DFT results

compound & case & functional & remark & result \\
\hline
lithium in place of an tantalum atom in amorphous Ni50Ta50 & mean value over the sites sampled & DFT (r2SCAN) & not checked against measurements; a learned potential made the glass; only 2 sites gave a value & ΔE_sub, reference: bulk Li, bulk Ta 0.63 eV \\
Mg substituting for one Mo atom at a depth of 5.2 Å in Mo(111) & - & RPBE on rescaled rev-vdW-DF2 geometries & the same calculation in rev-vdW-DF2 missed its lab check on pure metals & substitutional energy of Mg at the Mo site (μ_Mg and μ_Mo from the pure solids) 1.30 eV \\
S_Ti in C49-TiSi2(021) (Si termination, site depth 4.2 Å) & a < c < b axis convention, S leaves the site on relaxation & rev-vdW-DF2 & this method missed its lab check on pure metals; the real surface would probably be partly covered by its own adatoms & reaction energy for substituting S for Ti, consuming H2S(g) and releasing H2(g) and Ti(s) 4.13 eV \\
Zr on Ni's site in amorphous Ni50Ta50 & mean over sites & PBEsol on r²SCAN geometries & not checked against measurements; a learned potential made the glass; only 2 sites gave a value & ΔE_sub, reference: bulk Zr, bulk Ni 1.23 eV \\
silver in place of an zirconium atom in amorphous Ni50Zr50 & mean value over the sites sampled & DFT (r2SCAN) & not checked against measurements; a learned potential made the glass; only 2 sites gave a value & ΔE_sub, reference: bulk Ag, bulk Zr 0.53 eV \\
tin in place of an tungsten atom in amorphous W64B20N16 & mean value over the sites sampled & DFT (r2SCAN) & not checked against measurements; a learned potential made the glass & ΔE_sub, reference: bulk Sn, bulk W 2.44 eV \\
substitutional Sc at the Ru site 4.2 Å below the Al/Ru-terminated RuAl(110) surface & - & BEEF-vdW on rescaled rev-vdW-DF2 geometries & the same calculation in rev-vdW-DF2 missed its lab check on pure metals & substitutional energy of Sc at the Ru site (μ_Sc and μ_Ru from the pure solids) 0.32 eV \\
single antimony atom in place of Si in the top plane of the Mo/Si-terminated tetragonal MoSi2 (110) surface & optimized geometry has Sb off its nominal site & r²SCAN+rVV10 on rescaled rev-vdW-DF2 geometries & the same calculation in rev-vdW-DF2 missed its lab check on pure metals & substitution energy of Sb for Si (Sb referenced to gas-phase SbH3 minus 3/2 H2, Si to solid Si) -1.52 eV; segregation energy relative to the equivalent site 4.5 Å below the surface (negative if this site is favored) -2.33 eV \\